Computed values

With GGA-PBE, we obtain for GaY3N4 (P3m1) a ρ of 4.902 g/cm³, a mean nearest-neighbour (NN) spacing of 2.162 Å, a cell length a of 3.764 Å, a c of 10.84 Å and a mean distance d_avg of the 4 nearest atoms from the Y site of 2.256 Å.
Calculations on MoRuNi2 (Pmmm) with GGA-PBEsol yield a formation energy per atom of 0.04 eV/atom.
Calculations on Si6C (R3m) (uniaxial strain ∥ [11-20]: -2.25%) with GGA-PBEsol yield a computed E_gap of 0.00 eV.
Calculations on MgZn3S3Se (P3m1) with r²SCAN yield a V/N of 21.1 A^3/atom.
Calculations on CuAlCl4 (P-42c) (+1% uniaxial strain along [001], other dimensions held) with GGA-PBEsol yield a min. optical phonon freq. at Γ (imag. as negative) of 52.54 cm-1, an orientationally averaged electronic relative permittivity ε_r,∞ of 3.150, a directionally averaged long-wavelength refractive index of 1.775 and a Δn (n_e − n_o) of 0.050.
With PBE+D3(BJ), we obtain for MoReS3Se (P3m1) ((0001) biaxial strain, ε_∥ = +3%, ε_⊥ = 0) a DOS near E_F (about ±0.2 eV) of 0.589 states/eV per atom, a strain energy per atom of 18.27 meV atom⁻¹ and an avg. in-plane stress (+ = tension) of 5.023 GPa.
Calculations on YSc2N3 (P-3m1) (biaxially strained by +1% in the (0001) plane) with LDA yield a DOS near E_F (about ±0.4 eV) of 0.042 states/eV per atom.
Calculations on BiGaO3 (I4/mcm) (lattice fixed to that of BiAlO3) with r²SCAN yield a mean nearest-neighbour (NN) spacing of 2.009 Å and a mean distance d_avg of the 6 nearest atoms from the Ga site of 1.917 Å.